First-principles data

ωB97M-V//ωB97X-D3(BJ) gives the gas-phase dissociation CrCp(OH)⁺ → Cr(OH) + Cp⁺ (remark: not checked against measurements; unsure, as CCSD(T) disagrees) a dissociation energy at 0 K of 5.06 eV.
ωB97M-V//ωB97X-D3(BJ) predicts that the gas-phase dissociation VH(OEt)3⁻ → V(OEt)3⁻ + H (remark: not checked against measurements) has a dissociation energy at 0 K of 2.89 eV.
ωB97M-V//ωB97X-D3(BJ) predicts that the gas-phase dissociation LaPhCl2⁻ (rearranged) → LaCl2 + Ph⁻ (remark: not checked against measurements) has a dissociation energy at 0 K of 3.43 eV.
ωB97M-V//ωB97X-D3(BJ) gives the gas-phase dissociation CuH(dmap)⁺ (rearranged) → CuH + dmap⁺ (rearranged) (dmap: 1-dimethylamino-2-propoxo) (remark: not checked against measurements) a dissociation energy at 0 K of 1.79 eV.
ωB97M-V//ωB97X-D3(BJ) gives the gas-phase dissociation HfEt(NMe2)3⁺ (rearranged) → HfEt(NMe2)2 + NMe2⁺ (rearranged) (remark: not checked against measurements) a dissociation energy at 0 K of 2.88 eV.
ωB97M-V//ωB97X-D3(BJ) predicts that the gas-phase dissociation YCp2(SH)⁻ → YCp2⁻ + SH (remark: not checked against measurements; spin-contaminated) has a dissociation energy at 0 K of 4.36 eV.
ωB97M-V//ωB97X-D3(BJ) gives the gas-phase dissociation Cr(CO)4(SMe2)⁺ → Cr(CO)3(SMe2) + CO⁺ (remark: not checked against measurements; far from the other functionals; the double hybrid and the other functionals disagree; a ground state's spin is unsure) a dissociation energy at 0 K of 9.17 eV.
ωB97M-V//ωB97X-D3(BJ) gives the gas-phase dissociation LaH(OiPr)2⁺ (rearranged) → La(OiPr)2 + H⁺ (remark: not checked against measurements) a dissociation energy at 0 K of 9.58 eV.